Computed values

At the DFT-PBEsol level, SnPb3S3Se (space group Cm) shows a shear modulus (Hill average) of 31.35 GPa, a Young's modulus (Hill average) of 79.65 GPa, a highest zone-centre vibration of the computed cell of 213.9 cm⁻¹, a Poisson's ratio (Hill average) of 0.270, a longitudinal speed of sound in a polycrystal of 3.676 km/s and a transverse speed of sound in a polycrystal of 2.062 km/s.

At the PET-OMAD-S (machine-learned potential) level, Ti3Mo (space group Cmmm) shows a shear modulus (Hill average) of 22.38 GPa, a Young's modulus (Hill average) of 63.36 GPa, a Poisson's ratio (Hill average) of 0.416, a longitudinal speed of sound in a polycrystal of 4.978 km/s, a transverse speed of sound in a polycrystal of 1.891 km/s and an elastic Debye temperature of 254.0 K. In experiments on Ti0.75Mo0.25 (alloy, bcc (β), Im-3m), the Debye temperature is 320 K (calorimetric, low-temperature specific heat).

At the DFT-PBEsol level, Na2LiZr3Rh3Sn3 (space group Imm2) shows a shear modulus (Hill average) of 63.86 GPa, a Young's modulus (Hill average) of 163.8 GPa, a highest zone-centre vibration of the computed cell of 393.0 cm⁻¹, an energy of mixing from LiZrRhSn and NaZrRhSn in the F-43m structure of 4.129 meV/atom, a Poisson's ratio (Hill average) of 0.282 and a longitudinal speed of sound in a polycrystal of 5.147 km/s.

According to MACE-MPA-0 (machine-learned potential), MgMn6Se5Te2 (space group R3m) (remark: not the ground state) has a shear modulus (Hill average) of 14.44 GPa, a Young's modulus (Hill average) of 38.72 GPa, an elastic constant C11 of 66.63 GPa, an elastic constant C12 of 33.40 GPa, an elastic constant C13 of 26.64 GPa and an elastic constant C33 of 59.72 GPa.

According to DFT-PBEsol, MnHfF6 (space group P-1) has a shear modulus (Hill average) of 23.92 GPa, a Young's modulus (Hill average) of 58.37 GPa, a highest zone-centre vibration of the computed cell of 640.8 cm⁻¹, a largest spin moment on one atom of 4.369 μB, a Poisson's ratio (Hill average) of 0.220 and a longitudinal speed of sound in a polycrystal of 3.984 km/s.

According to PET-MAD-S 1.6+D3(BJ) (machine-learned potential), Sb2SeS3 (space group Cm) has a shear modulus (Hill average) of 14.27 GPa, a Young's modulus (Hill average) of 36.15 GPa, a highest zone-centre vibration of the computed cell of 361.6 cm⁻¹, an energy of mixing from SbSe2 and SbS2 in the C2/m structure of -3.027 meV/atom and a Poisson's ratio (Hill average) of 0.267.

According to PET-OMat-S (machine-learned potential), Hg6S5Se (space group P31m) has a shear modulus (Hill average) of 15.73 GPa, a Young's modulus (Hill average) of 42.47 GPa, an elastic constant C11 of 69.27 GPa, an elastic constant C12 of 39.79 GPa, an elastic constant C13 of 32.13 GPa and an elastic constant C33 of 78.68 GPa.

At the PET-MAD-S 1.6 (machine-learned potential) level, Au2PtZn4 (space group R-3m) shows a shear modulus (Hill average) of 21.71 GPa, a Young's modulus (Hill average) of 60.75 GPa, an elastic constant C11 of 136.7 GPa, an elastic constant C12 of 104.5 GPa, an elastic constant C13 of 65.65 GPa and an elastic constant C33 of 160.3 GPa.

At the SevenNet-l3i5 (machine-learned potential) level, Hf2Ta3Rh (space group R-3m) shows a shear modulus (Hill average) of 31.37 GPa, a Young's modulus (Hill average) of 88.35 GPa, an elastic constant C11 of 207.5 GPa, an elastic constant C12 of 131.3 GPa, an elastic constant C13 of 137.6 GPa and an elastic constant C33 of 215.4 GPa.

According to PET-OMat-S (machine-learned potential), MgCuPtAl (space group F-43m) has a shear modulus (Hill average) of 40.00 GPa, a Young's modulus (Hill average) of 108.4 GPa, an elastic constant C11 of 143.8 GPa, an elastic constant C12 of 114.2 GPa, an elastic constant C44 of 75.74 GPa and a Poisson's ratio (Hill average) of 0.354.

At the DFT-PBEsol level, CaGeAs2O8 (space group C2/m) shows a shear modulus (Hill average) of 49.34 GPa, a Young's modulus (Hill average) of 120.2 GPa, a Poisson's ratio (Hill average) of 0.218, a longitudinal speed of sound in a polycrystal of 5.616 km/s and a transverse speed of sound in a polycrystal of 3.371 km/s.

At the DFT-r2SCAN level, MgCdSTe (space group R3m) shows a shear modulus (Hill average) of 16.44 GPa, a Young's modulus (Hill average) of 44.08 GPa, an elastic constant C11 of 73.87 GPa, an elastic constant C12 of 34.16 GPa and an elastic constant C13 of 29.81 GPa.

According to PET-MAD-S 1.6+D3(BJ) (machine-learned potential), In3Ga2As2Bi3 (space group R3m) has a shear modulus (Hill average) of 23.56 GPa, a Young's modulus (Hill average) of 60.41 GPa, an elastic constant C11 of 80.92 GPa, an elastic constant C12 of 30.40 GPa, an elastic constant C13 of 25.85 GPa and an elastic constant C33 of 90.34 GPa.

At the PET-OMat-S (machine-learned potential) level, V4GaGeC2 (space group P-6m2) shows a shear modulus (Hill average) of 116.3 GPa, a Young's modulus (Hill average) of 284.1 GPa, an elastic constant C11 of 306.3 GPa, an elastic constant C12 of 90.93 GPa, an elastic constant C13 of 111.2 GPa and an elastic constant C33 of 289.9 GPa.

At the DFT (LDA) level, sodium oxide (Na2O) (space group Fm-3m) shows a shear modulus (Hill average) of 36.72 GPa, a Young's modulus (Hill average) of 90.86 GPa, an elastic constant C11 of 121.8 GPa, an elastic constant C12 of 25.55 GPa, an elastic constant C44 of 30.60 GPa and a highest zone-centre vibration of the computed cell of 370.9 cm⁻¹.

According to MACE-MPA-0 (machine-learned potential), Hg3ZnS3Se (space group Pm) has a shear modulus (Hill average) of 15.77 GPa, a Young's modulus (Hill average) of 42.62 GPa, a highest zone-centre vibration of the computed cell of 266.0 cm⁻¹, a Poisson's ratio (Hill average) of 0.351, a longitudinal speed of sound in a polycrystal of 3.203 km/s and a transverse speed of sound in a polycrystal of 1.534 km/s.

At the MACE-MPA-0 (machine-learned potential) level, MnPb4 (space group Im-3m) shows a shear modulus (Hill average) of 7.32 GPa, a Young's modulus (Hill average) of 20.39 GPa, an elastic constant C11 of 66.71 GPa, an elastic constant C12 of 14.65 GPa, an elastic constant C44 of 1.93 GPa and a Poisson's ratio (Hill average) of 0.394.

According to PET-OMAD-S (machine-learned potential), Ti2TaW3 (space group Cmmm) has a shear modulus (Hill average) of 36.55 GPa, a Young's modulus (Hill average) of 103.2 GPa, a Poisson's ratio (Hill average) of 0.412, a longitudinal speed of sound in a polycrystal of 4.114 km/s, a transverse speed of sound in a polycrystal of 1.591 km/s and an elastic Debye temperature of 213.7 K.

At the PET-OMat-S (machine-learned potential) level, SrLiBi (space group P-6m2) shows a shear modulus (Hill average) of 18.49 GPa, a Young's modulus (Hill average) of 45.24 GPa, an elastic constant C11 of 63.04 GPa, an elastic constant C12 of 13.85 GPa, an elastic constant C13 of 10.54 GPa and an elastic constant C33 of 51.04 GPa.

At the SevenNet-l3i5 (machine-learned potential) level, YLuRu4Ge2Si2 (space group Amm2) shows a shear modulus (Hill average) of 44.52 GPa, a Young's modulus (Hill average) of 121.0 GPa, a highest zone-centre vibration of the computed cell of 366.5 cm⁻¹, an energy of mixing from YRu2GeSi and LuRu2GeSi in the I4mm structure of 0.834 meV/atom, a Poisson's ratio (Hill average) of 0.359 and a longitudinal speed of sound in a polycrystal of 4.911 km/s.

At the DFT-PBEsol level, KLiZnSe2 (space group I-4m2) shows a shear modulus (Hill average) of 15.45 GPa, a Young's modulus (Hill average) of 39.32 GPa, an elastic constant C11 of 71.55 GPa, an elastic constant C12 of 8.78 GPa and an elastic constant C13 of 13.77 GPa.

According to PET-OMat-S (machine-learned potential), RbMg4P2Sb (space group P4/mmm) has a shear modulus (Hill average) of 10.05 GPa, a Young's modulus (Hill average) of 26.69 GPa, an elastic constant C11 of 72.43 GPa, an elastic constant C12 of 10.65 GPa, an elastic constant C13 of 8.95 GPa and an elastic constant C33 of 39.75 GPa.

According to PET-MAD-S 1.6 (machine-learned potential), FrKBrCl (space group P2/m) has a shear modulus (Hill average) of 6.49 GPa, a Young's modulus (Hill average) of 16.85 GPa, a highest zone-centre vibration of the computed cell of 129.8 cm⁻¹, an energy of mixing from FrKCl2 and FrKBr2 in the R-3m structure of 7.922 meV/atom, a Poisson's ratio (Hill average) of 0.298 and a longitudinal speed of sound in a polycrystal of 2.430 km/s.

At the PET-OMat-S (machine-learned potential) level, Pt6MgAl (space group Fm-3m) shows a shear modulus (Hill average) of 68.00 GPa, a Young's modulus (Hill average) of 181.9 GPa, a highest zone-centre vibration of the computed cell of 280.1 cm⁻¹, an energy of mixing from Pt3Al and Pt3Mg in the I4/mcm structure of 1.863 meV/atom, a Poisson's ratio (Hill average) of 0.338 and a longitudinal speed of sound in a polycrystal of 4.088 km/s.